Within r2SCAN + SOC, conduction-band electrons in MgAs2O6 in No. 162 is found to have a peak relaxation-time-normalized power factor at 300 K of 2.6 ×10¹⁰ W/(m K² s), a peak relaxation-time-normalized power factor at 600 K of 7.1 ×10¹⁰ W/(m K² s) and a peak relaxation-time-normalized power factor at 900 K of 13 ×10¹⁰ W/(m K² s).